Simulation summary

CF2* on Cu(111) by rev-vdW-DF2 => shortest interfacial C–Cu bond, adsorbate C to surface Cu 2.01 angstrom, intramolecular F–C bond length of the adsorbed species 1.35 angstrom